Computed values

At the r2SCAN level, ordered Sb$_{0.5}$As$_{1.5}$Ga (Imm2) shows a density of states within about 0.2 eV of the Fermi energy of 0.134 states/eV per atom. At the PBEsol level, Hf$_2$TiC$_3$ (I4/mmm) shows a density of states within about 0.2 eV of the Fermi energy of 0.138 states/eV per atom. According to LDA, CuHgI$_4$ (P$\bar{4}$m2) has a density of states within about 0.2 eV of the Fermi energy of 0.734 states/eV per atom. At the PBEsol level, HfZrWMo$_3$ (R3m) (+1.5% equibiaxial strain in (0001)) shows a density of states within about 0.2 eV of the Fermi energy of 0.518 states/eV per atom, a total energy per atom referenced to zero strain of 7.377 meV atom⁻¹ and an average of the two in-plane principal stresses (tension taken as positive) of 4.350 GPa. According to TPSS, α-Ti (P63/mmc) has a density of states within about 0.2 eV of the Fermi energy of 0.990 states/eV per atom and a mean Fermi velocity ⟨v$_F$⟩ of 2.924 10⁵ m/s. At the PBE level, tungsten diphosphide (WP$_2$) (Cmc2$_1$) (-1.2% equibiaxial strain in (001)) shows a density of states within about 0.2 eV of the Fermi energy of 0.174 states/eV per atom, a total energy per atom referenced to zero strain of 5.488 meV atom⁻¹ and an average of the two in-plane principal stresses (tension taken as positive) of -4.927 GPa. At the WC level, PdCuSn$_2$ (Pnnm) shows a density of states within about 0.2 eV of the Fermi energy of 0.361 states/eV per atom. At the PBE+D3(BJ) level, CdSn$_2$MgO$_4$ (Pmm2) (at 6 GPa) shows a density of states within about 0.2 eV of the Fermi energy of 0.117 states/eV per atom. At the r2SCAN level, In$_2$BSb$_3$ (P$\bar{3}$m1) (+1% equibiaxial strain in (11$\bar{2}$0)) shows a density of states within about 0.2 eV of the Fermi energy of 0.419 states/eV per atom and an average of the two in-plane principal stresses (tension taken as positive) of 0.731 GPa. According to r2SCAN, VTaSi$_4$ (Amm2) has a density of states within about 0.2 eV of the Fermi energy of 0.482 states/eV per atom. At the optB88-vdW level, SbTaBi$_2$Cl$_2$ (P$\bar{6}$m2) shows a density of states within about 0.2 eV of the Fermi energy of 0.456 states/eV per atom. According to vdW-DF-cx, Re2SSe3 (P3m1) has a density of states within about 0.2 eV of the Fermi energy of 0.728 states/eV per atom. According to LDA, YAu$_2$Tl (Fm$\bar{3}$m) has a density of states within about 0.2 eV of the Fermi energy of 0.452 states/eV per atom and a mean Fermi velocity ⟨v$_F$⟩ of 8.416 10⁵ m/s. According to rev-vdW-DF2, Ru$_2$CoSn (Fm$\bar{3}$m) has a density of states within about 0.2 eV of the Fermi energy of 1.677 states/eV per atom, a mean Fermi velocity ⟨v$_F$⟩ of 1.915 10⁵ m/s, a DOS spin polarization near E$_F$ of -17.52 %, an arithmetic mean of the Voigt and Reuss shear moduli of 68.84 GPa, an E$_{VRH}$ of 185.2 GPa and a single-crystal elastic constant C11 of 259.7 GPa. According to PBEsol, HgSbSe$_2$ (R$\bar{3}$m) (lattice parameters set to HgSbS$_2$ values) has a density of states within about 0.2 eV of the Fermi energy of 0.452 states/eV per atom and a mean Fermi velocity ⟨v$_F$⟩ of 7.842 10⁵ m/s. According to r2SCAN, Mg$_2$CdPb (F$\bar{4}$3m) (lattice parameters set to Li$_2$CdPb values) has a density of states within about 0.2 eV of the Fermi energy of 0.347 states/eV per atom. According to PBEsol, LiPbSi (P6$_3$/mmc) (remark: doubtful) has a density of states within about 0.2 eV of the Fermi energy of 0.379 states/eV per atom. At the r2SCAN level, CaTaO3 (Pm-3m) shows a density of states within about 0.2 eV of the Fermi energy of 0.230 states/eV per atom. According to r2SCAN, AuAlTeSe (P4/nmm) has a density of states within about 0.2 eV of the Fermi energy of 0.208 states/eV per atom. At the r2SCAN level, cadmium silicon phosphide (CdSiP$_2$) (P3m1) shows a density of states within about 0.2 eV of the Fermi energy of 0.303 states/eV per atom and a mean Fermi velocity ⟨v$_F$⟩ of 3.676 10⁵ m/s. At the PBEsol level, ordered Ta$_{0.4}$Nb$_{0.6}$P (C2/m) shows a density of states within about 0.2 eV of the Fermi energy of 0.617 states/eV per atom. According to LDA, Hf$_2$Ti$_3$CN$_4$ (C2/m) has a density of states within about 0.2 eV of the Fermi energy of 0.357 states/eV per atom. At the GFN1-xTB (tight binding) level, Si2CGe (P3m1) (+2.4% uniaxial strain along [11-20], other dimensions held) shows a density of states within about 0.2 eV of the Fermi energy of 0.053 states/eV per atom, a total energy per atom referenced to zero strain of 5.132 meV atom⁻¹ and a uniaxial stress (tension positive) of 4.109 GPa. According to WC, NiTa$_2$ (Fm$\bar{3}$m) (+1.6% axial strain in the [001] direction) has a density of states within about 0.2 eV of the Fermi energy of 1.222 states/eV per atom. At the PBE level, AuZnP$_3$ (C2/m) (+1.5% axial strain in the [100] direction) shows a density of states within about 0.2 eV of the Fermi energy of 0.221 states/eV per atom. At the SCC-DFTB (tight binding) level, hcp Ag (P63/mmc) (+2.4% biaxial strain in the (10-10) plane, other dimensions held) shows a density of states within about 0.2 eV of the Fermi energy of 0.361 states/eV per atom, a mean Fermi velocity ⟨v$_F$⟩ of 11.14 10⁵ m/s, a total energy per atom referenced to zero strain of 15.28 meV atom⁻¹ and an average of the two in-plane principal stresses (tension taken as positive) of 4.934 GPa. At the PBEsol level, V$_2$WNb (Fm$\bar{3}$m) shows a density of states within about 0.2 eV of the Fermi energy of 1.264 states/eV per atom, a mean Fermi velocity ⟨v$_F$⟩ of 4.697 10⁵ m/s, an arithmetic mean of the Voigt and Reuss shear moduli of 41.29 GPa, an E$_{VRH}$ of 116.7 GPa, a single-crystal elastic constant C11 of 329.4 GPa and a single-crystal elastic constant C12 of 172.9 GPa. According to PBE, TiNbGe$_2$Si$_2$ (F222) (under uniaxial strain of +2% in the [010] direction, other dimensions fixed) has a density of states within about 0.2 eV of the Fermi energy of 0.314 states/eV per atom, a total energy per atom referenced to zero strain of 4.958 meV atom⁻¹ and a uniaxial stress (tension positive) of 4.826 GPa. At the PW91 level, TiCrCo$_4$ (F$\bar{4}$3m) (-1.5% equibiaxial strain in (001)) shows a density of states within about 0.2 eV of the Fermi energy of 1.400 states/eV per atom, a DOS spin polarization near E$_F$ of -13.09 % and a highest spin moment of any atom of 2.727 μ_B. At the PBE+D3(BJ) level, GeSc$_2$Se$_2$Te$_2$ (R3m) (at 3 GPa) shows a density of states within about 0.2 eV of the Fermi energy of 0.874 states/eV per atom. At the LDA level, MgMn (Pm$\bar{3}$m) (lattice parameters set to LiMg values) shows a density of states within about 0.2 eV of the Fermi energy of 0.967 states/eV per atom, a mean Fermi velocity ⟨v$_F$⟩ of 3.751 10⁵ m/s, a DOS spin polarization near E$_F$ of -57.38 % and a highest spin moment of any atom of 3.698 μ_B. At the revPBE level, Li2NF (P-6m2) (at 5 GPa) shows a density of states within about 0.2 eV of the Fermi energy of 0.100 states/eV per atom.